We ran r2SCAN+rVV10 on perovskite-phase PbTiO3 ((001) layer biaxially strained by -3%, P4mm space group, pseudocubic a axis no longer than b) (remark: not checked against measurements; functionals give different forms of the perovskite cell) and found that its mean polar displacement of Ti along a is 0.000 Å, its mean polar displacement of Ti along b is 0.000 Å and its mean polar displacement of Ti along c is 0.367 Å.